trigonal Li2Mn3GeO6 (space group P-31m, No. 162); r2SCAN+U; net magnetic moment μ 0.00 Bohr magnetons per atom
rhombohedral Li2NiSc2O5 (space group R3m, No. 160); DFT (r2SCAN) (remark: the magnetic order is undecided); net magnetic moment μ 0.20 Bohr magnetons per atom
monoclinic SnV2O4 (space group P2_1/c, No. 14); r2SCAN+U+rVV10; net magnetic moment μ 0.00 Bohr magnetons per atom
La3LuO6 (space group C2/m); DFT (r2SCAN); net magnetic moment μ 0.00 Bohr magnetons per atom
triclinic Mg3Co9Si16O39(CN)F9 (space group P1, No. 1); r2SCAN+U+rVV10 (remark: the magnetic order is undecided); net magnetic moment μ 0.35 Bohr magnetons per atom
orthorhombic SrW5Si3 (space group Pmma, No. 51); DFT (r2SCAN); net magnetic moment μ 0.00 Bohr magnetons per atom
triclinic Bi2NiO5 (space group P1, No. 1); r2SCAN+U+rVV10; net magnetic moment μ 0.00 Bohr magnetons per atom
triclinic Mn4O5(OH)3 (space group P1, No. 1); r2SCAN+U; net magnetic moment μ 1.00 Bohr magnetons per atom
tetragonal CuCF6 (space group I4/mcm, No. 140); r2SCAN+rVV10; net magnetic moment μ 0.00 Bohr magnetons per atom
rhombohedral ordered Ba0.5Sr0.5HfN2 (space group R-3m, No. 166); DFT (r2SCAN); net magnetic moment μ 0.00 Bohr magnetons per atom
hexagonal La3TiP5 (space group P6_3/mcm, No. 193); DFT (r2SCAN); net magnetic moment μ 0.00 Bohr magnetons per atom
trigonal Co2NbTe6 (space group P-3m1, No. 164); r2SCAN+rVV10 (remark: the magnetic order is undecided); net magnetic moment μ 0.00 Bohr magnetons per atom
monoclinic Sc2GaO4 (space group C2/c, No. 15); DFT (r2SCAN); net magnetic moment μ 0.00 Bohr magnetons per atom
monoclinic MgNiTi4N6 (space group P2_1/m, No. 11); DFT (r2SCAN) (remark: the magnetic order is undecided); net magnetic moment μ 0.05 Bohr magnetons per atom
monoclinic ZnSi2O5 (space group P2_1, No. 4); r2SCAN+rVV10; net magnetic moment μ 0.00 Bohr magnetons per atom
trigonal CsTl2Fe3O6 (space group P321, No. 150); r2SCAN+rVV10; net magnetic moment μ 0.00 Bohr magnetons per atom
trigonal ZnMnCrTe3 (space group P3m1, No. 156); r2SCAN+rVV10; net magnetic moment μ 0.73 Bohr magnetons per atom
monoclinic Cu5O4F (space group C2/c, No. 15); DFT (r2SCAN); net magnetic moment μ 0.00 Bohr magnetons per atom
monoclinic BaMgSn2Se6 (space group C2/m, No. 12); DFT (r2SCAN); net magnetic moment μ 0.00 Bohr magnetons per atom
CrGa5 (space group P-1); DFT (r2SCAN); net magnetic moment μ 0.00 Bohr magnetons per atom
trigonal BiGaO2 (space group P-3, No. 147); r2SCAN+rVV10; net magnetic moment μ 0.00 Bohr magnetons per atom
orthorhombic ordered FeGa1.5Al2.5 (space group Cmcm, No. 63); DFT (r2SCAN); net magnetic moment μ 0.00 Bohr magnetons per atom
trigonal Al2RuO6 (space group P321, No. 150); DFT (r2SCAN); net magnetic moment μ 0.00 Bohr magnetons per atom
monoclinic La3As4 (space group Cm, No. 8); r2SCAN+rVV10; net magnetic moment μ 0.00 Bohr magnetons per atom